TiO₂(101) (anatase, clean surface), ordered monolayer of the sulfonic acid C12H26O3S (R-SO3H → RSO3* + H*, R = dodecyl, H* on a surface anion), 2.58 × 10¹⁴ molecules/cm², 1 per cell / rev-vdW-DF2 (remark: not checked against measurements) / energy change per molecule on reaction of the gas with the uncoated surface (negative if energy is released) -2.75 eV / areal reaction energy ΔE/A (uncoated surface and gas as reference, ΔE < 0 favorable) -7.1 eV/nm²
bare TiN(100), ordered monolayer of the amine C12H27N (R-NH2 → RNH2*, R = dodecyl), 3.74 molecules per nm², 1 per cell / optB88-vdW on rev-vdW-DF2 geometries (remark: not checked against measurements) / energy change per molecule on reaction of the gas with the uncoated surface (negative if energy is released) -2.20 eV
bare Cu2O(111), ordered monolayer of the sulfonic acid C18H38O3S (R-SO3H → RSO3* + H*, R = octadecyl, H* on a surface anion), 4.84 molecules per nm², 3 per cell / r2SCAN+rVV10 on rev-vdW-DF2 geometries (remark: not checked against measurements; a non-stoichiometric surface may be more stable; not every molecule is bonded to the surface; protons moved, so the layer isn't quite the equation's product; includes a rearrangement of the surface) / energy change per molecule on reaction of the gas with the uncoated surface (negative if energy is released) -3.20 eV
adsorbate-free W(110) surface, ordered monolayer of the alcohol C4H10O (R-OH → RO* + ½ H2, R = butyl), 3.54 × 10¹⁴ molecules/cm², 1 per cell / rev-vdW-DF2 (remark: not checked against measurements) / energy change per molecule on reaction of the gas with the uncoated surface (negative if energy is released) -1.89 eV / areal reaction energy ΔE/A (uncoated surface and gas as reference, ΔE < 0 favorable) -6.7 eV/nm² / WF of the uncoated surface 5.09 eV
bare Au(111), ordered monolayer of the carboxylic acid C5H10O2 (R-COOH → RCOO* + ½ H2, R = butyl), 3.92 molecules per nm², 2 per cell / rev-vdW-DF2 (remark: not checked against measurements; without the herringbone reconstruction) / energy change per molecule on reaction of the gas with the uncoated surface (negative if energy is released) -0.05 eV / areal reaction energy ΔE/A (uncoated surface and gas as reference, ΔE < 0 favorable) -0.2 eV/nm² / WF of the uncoated surface 5.50 eV
adsorbate-free Cu(111) surface, ordered monolayer of the phosphonic acid C2H7O3P (R-PO(OH)2 → RPO3H* + ½ H2, R = ethyl), 3.64 × 10¹⁴ molecules/cm², 1 per cell / optB88-vdW on rev-vdW-DF2 geometries (remark: not checked against measurements) / energy change per molecule on reaction of the gas with the uncoated surface (negative if energy is released) -1.58 eV
bare monoclinic WO₃(001) substrate, ordered monolayer of the phosphonic acid C11H25O4P (R-PO(OH)2 → RPO3H* + H*, R = 11-hydroxyundecyl, H* on a surface anion), 3.69 × 10¹⁴ molecules/cm², 2 per cell / r2SCAN+rVV10 on rev-vdW-DF2 geometries (remark: not checked against measurements; protons moved, so the layer isn't quite the equation's product) / energy change per molecule on reaction of the gas with the uncoated surface (negative if energy is released) -2.95 eV
silanol-terminated alpha-quartz SiO₂(0001) (9.7 OH nm⁻², all geminal), ordered monolayer of the aminosilane C15H35NSi (O-H* + R-SiMe2(NMe2) → O-SiMe2R* + HNMe2, R = undecyl), 3.25 × 10¹⁴ molecules/cm², 2 per cell / BEEF-vdW on rev-vdW-DF2 geometries (remark: not checked against measurements) / energy change per molecule on reaction of the gas with the uncoated surface (negative if energy is released) -0.52 eV